Simulation summary

## Y2Ge3 in Immm, (001) surface, 12.5 Å film
LDA results
remark: doubtful: it includes the strain energy of another functional's geometry
surface energy σ: 1.89 J/m²

## SbTaTi(1 0 0) slab in I4/mmm, t_film = 8.0 Å
PBEsol results
surface energy σ: 1.82 J/m²

## Cl3RbSn(0 1 0) slab in Amm2, t_film = 15.2 Å
PBEsol results
remark: doubtful: the cells may differ in a second way, such as a distortion that only some of them made, so their differences needn't come from the stated change
surface energy σ: 0.01 J/m²

## MnP-type FeAs in Pnma, (001) surface, 11.8 Å film
PBEsol results
remark: not the ground state
surface energy σ: 1.87 J/m²

## CuHgSI in Pna21, (010) surface, 4.2 Å film
r²SCAN results
surface energy σ: 0.20 J/m²

## ZrIrAs in Imm2, (100) surface, 8.3 Å film
r²SCAN results
surface energy σ: 1.77 J/m²

## GaS(1 0 0) slab in Pnnm, t_film = 10.4 Å
r2SCAN+D3(BJ) results
remark: doubtful: it includes the strain energy of another functional's geometry
surface energy σ: 0.25 J/m²

## TiTaCu in P4/nmm, (100) surface, 6.4 Å film
r2SCAN+D3(BJ) results
surface energy σ: 2.85 J/m²

## La2YNi in P4mm, (110) surface, 9.8 Å film
r2SCAN+rVV10 results
surface energy σ: 0.90 J/m²

## AuInLa(1 1 0) slab in Pnma, t_film = 8.1 Å
r²SCAN results
surface energy σ: 1.06 J/m²

## GeZr2(10-10) slab in P-62m, t_film = 12.8 Å
LDA results
remark: doubtful: it includes the strain energy of another functional's geometry
surface energy σ: 2.10 J/m²

## Ga4N3P in R3m, (11-20) surface, 8.3 Å film
r2SCAN+SOC results
remark: doubtful: it includes the strain energy of another functional's geometry
surface energy σ: 0.92 J/m²

## BiSe5Y6(0 1 0) slab in C2/m, t_film = 12.3 Å
HISS results
remark: doubtful: it includes the strain energy of another functional's geometry
surface energy σ: 0.88 J/m²

## CdPb4S5(0 0 1) slab in Immm, t_film = 10.3 Å
vdW-DF3-opt1 results
remark: doubtful: it includes the strain energy of another functional's geometry
surface energy σ: 0.79 J/m²

## Co2Ge2Sm(1 0 1) slab in I4/mmm, t_film = 11.0 Å
MACE-MPA-0 (machine-learned potential) results
surface energy σ: 1.59 J/m²

## Fe2Pt2Pd5 in C2/m, (100) surface, 8.2 Å film
vdW-DF results
remark: doubtful: it includes the strain energy of another functional's geometry
surface energy σ: 1.54 J/m²

## Hf5ZrRu6 in Cmmm, (010) surface, 20.5 Å film
PET-OMat-S (machine-learned potential) results
surface energy σ: 2.17 J/m²

## Zr2VCo3 in P63/mmc, (10-10) surface, 8.7 Å film
HSE06 results
remark: doubtful: it includes the strain energy of another functional's geometry
surface energy σ: 2.44 J/m²

## FeMnSi2Y(1 0 0) slab in I-4m2, t_film = 7.7 Å
mBEEF results
remark: doubtful: it includes the strain energy of another functional's geometry
surface energy σ: 2.03 J/m²

## Ag4Ge2La3Sn2(1 1 0) slab in C2/m, t_film = 12.9 Å
HSEsol results
remark: doubtful: it includes the strain energy of another functional's geometry
surface energy σ: 1.20 J/m²

## Ca6IrSr2(1 1 1) slab in Fm-3m, t_film = 19.5 Å
HSE06 results
remark: doubtful: it includes the strain energy of another functional's geometry
surface energy σ: 0.36 J/m²

## Br3K(0 0 1) slab in P-1, t_film = 14.0 Å
r²SCAN results
remark: doubtful: it includes the strain energy of another functional's geometry
surface energy σ: 0.10 J/m²

## Cl6MnSnTl2(11-20) slab in R-3, t_film = 14.8 Å
BEEF-vdW results
remark: not the ground state; doubtful: it includes the strain energy of another functional's geometry
surface energy σ: 0.17 J/m²

## CdF2 in P42/mnm, (110) surface, 14.5 Å film
SevenNet-0 (machine-learned potential) results
surface energy σ: 0.36 J/m²